DFT results

## Nb5BGe3 in P63/mcm, antimony-for-germanium substitution, 16.7% Sb-doped
r2SCAN+D3(BJ)-ATM+SOC results
near-Fermi-level density of states (DOS, window half-width ≈ 0.4 eV): 0.494 states/eV per atom

## Mg6PtIn2 in P31m, Ag substituting for In, 1 in 12
rev-vdW-DF2 results
near-Fermi-level density of states (DOS, window half-width ≈ 0.4 eV): 0.339 states/eV per atom

## YSc2O4 in Cmcm
r2SCAN+D3(BJ)-ATM results
near-Fermi-level density of states (DOS, window half-width ≈ 0.4 eV): 0.221 states/eV per atom

## CaLaAuGe in F-43m
r2SCAN meta-GGA results
near-Fermi-level density of states (DOS, window half-width ≈ 0.4 eV): 0.263 states/eV per atom

## Ti2O3 (titanium(III) oxide) in Immm, phosphorus-for-oxygen substitution (site 1 of 2), on 1 of 27 sublattice sites
r2SCAN+D3(BJ) results
near-Fermi-level density of states (DOS, window half-width ≈ 0.4 eV): 0.516 states/eV per atom

## SrAgSi in I-4m2, neutral silicon antisite on the silver site, 30-atom supercell
r2SCAN meta-GGA results
near-Fermi-level density of states (DOS, window half-width ≈ 0.4 eV): 0.463 states/eV per atom

## eta2-AlCu
r2SCAN meta-GGA results
near-Fermi-level density of states (DOS, window half-width ≈ 0.4 eV): 0.198 states/eV per atom

## Zr2Nb5C3 in R-3m
SG4 results
near-Fermi-level density of states (DOS, window half-width ≈ 0.4 eV): 0.793 states/eV per atom

## Y5Ge3 in P63/mcm, chromium-for-germanium substitution, on 1 of 12 sublattice sites
HSE12s results
near-Fermi-level density of states (DOS, window half-width ≈ 0.4 eV): 0.503 states/eV per atom
spin polarization P close to the Fermi level: -7.28 %
maximum spin magnetic moment on a single atom: 4.414 Bohr magnetons

## D022 tantalum trialuminide in I4/mmm, magnesium-for-aluminum substitution (site 1 of 2), on 1 of 27 sublattice sites
GGA-PBEsol results
near-Fermi-level density of states (DOS, window half-width ≈ 0.4 eV): 0.206 states/eV per atom

## Sc2FeC2 in C2/m, Ru substituting for Fe, 1 in 6
HSE06 hybrid DFT results
near-Fermi-level density of states (DOS, window half-width ≈ 0.4 eV): 0.265 states/eV per atom
spin polarization P close to the Fermi level: -11.38 %
net spin magnetization integrated over the cell: 8.367 Bohr magnetons
maximum spin magnetic moment on a single atom: 2.261 Bohr magnetons

## CdHgZn2Sn4Sb8 in C2
DFT-LDA results
near-Fermi-level density of states (DOS, window half-width ≈ 0.4 eV): 0.199 states/eV per atom

## Cu2C3S3 in P-1, Si substituting for C (site 3 of 3), 8.33% Si
r2SCAN meta-GGA results
near-Fermi-level density of states (DOS, window half-width ≈ 0.4 eV): 0.218 states/eV per atom

## ordered LaNi2In0.5Ga1.5 in P-4m2
HSE06 hybrid DFT results
near-Fermi-level density of states (DOS, window half-width ≈ 0.4 eV): 0.566 states/eV per atom

## ordered NbS0.5Se1.5 in P-6m2, neutral sulfur vacancy defect, 36-atom supercell
DFT-LDA results
near-Fermi-level density of states (DOS, window half-width ≈ 0.4 eV): 0.680 states/eV per atom

## Y6RhIn2 in P-62m
GGA-PBEsol results
near-Fermi-level density of states (DOS, window half-width ≈ 0.4 eV): 1.322 states/eV per atom

## hexagonal zirconium monoxide
HSE06 hybrid DFT results
remark: doubtful: the average over energy may be far from the value at the Fermi level itself, and can even change the other way
near-Fermi-level density of states (DOS, window half-width ≈ 0.4 eV): 0.027 states/eV per atom

## SnPt3Se8 in P-3m1, neutral selenium vacancy defect (site 1 of 4), 36-atom supercell
r2SCAN+D3(BJ) results
near-Fermi-level density of states (DOS, window half-width ≈ 0.4 eV): 0.213 states/eV per atom

## Sc4RhPt2Pd in R-3m
HSE06 hybrid DFT results
near-Fermi-level density of states (DOS, window half-width ≈ 0.4 eV): 0.450 states/eV per atom

## MgAuIn in P-62m
GGA-PBEsol results
near-Fermi-level density of states (DOS, window half-width ≈ 0.4 eV): 0.310 states/eV per atom

## FeCoAl2 in I41/amd, nickel-for-iron substitution, 12.5% Ni-doped
DFT-LDA results
remark: doubtful: the run may have ended in a false, metastable or unconverged electronic or spin state
near-Fermi-level density of states (DOS, window half-width ≈ 0.4 eV): 0.836 states/eV per atom
net spin magnetization integrated over the cell: 0.000 Bohr magnetons
maximum spin magnetic moment on a single atom: 0.000 Bohr magnetons

## Ta7Mo in P2/m
rev-vdW-DF2 results
near-Fermi-level density of states (DOS, window half-width ≈ 0.4 eV): 1.216 states/eV per atom

## YB4 in P4/mbm, S substituting for B (site 2 of 3), 3.12% S
HISS results
near-Fermi-level density of states (DOS, window half-width ≈ 0.4 eV): 0.110 states/eV per atom

## Cu2Al5 in R-3m, In substituting for Al (next to 12 Al), 1 in 35
HSE06 hybrid DFT results
near-Fermi-level density of states (DOS, window half-width ≈ 0.4 eV): 0.293 states/eV per atom

## Pt4Pd3Sb in C2/m, lead-for-antimony substitution, on 1 of 4 sublattice sites
r2SCAN meta-GGA results
remark: doubtful: the k-mesh, or the interpolation on it, may be too coarse
near-Fermi-level density of states (DOS, window half-width ≈ 0.4 eV): 0.967 states/eV per atom

## Y7Au2Te2 in Imm2, neutral tellurium vacancy defect (8-fold site), 33-atom supercell
HSE06 hybrid DFT results
near-Fermi-level density of states (DOS, window half-width ≈ 0.4 eV): 0.715 states/eV per atom

## TiTa4Mo in P-1
HSE06 hybrid DFT results
near-Fermi-level density of states (DOS, window half-width ≈ 0.4 eV): 0.856 states/eV per atom

## Sn3Ge7Si6 in Cm
TM results
near-Fermi-level density of states (DOS, window half-width ≈ 0.4 eV): 0.071 states/eV per atom

## Pd3NiGa4 in R3, zinc-for-gallium substitution (next to 6 Ga, 1 Ni and 6 Pd), 25% Zn-doped
WC results
near-Fermi-level density of states (DOS, window half-width ≈ 0.4 eV): 0.425 states/eV per atom

## Co2IrPdSi2 in P-4m2
r2SCAN meta-GGA results
near-Fermi-level density of states (DOS, window half-width ≈ 0.4 eV): 0.826 states/eV per atom

## Ag5InSn in C2/c, aluminum-for-indium substitution, on 1 of 4 sublattice sites
GGA-PBEsol results
near-Fermi-level density of states (DOS, window half-width ≈ 0.4 eV): 0.250 states/eV per atom

## Pd7CuAs2 in I4/mmm
AM05 results
near-Fermi-level density of states (DOS, window half-width ≈ 0.4 eV): 0.490 states/eV per atom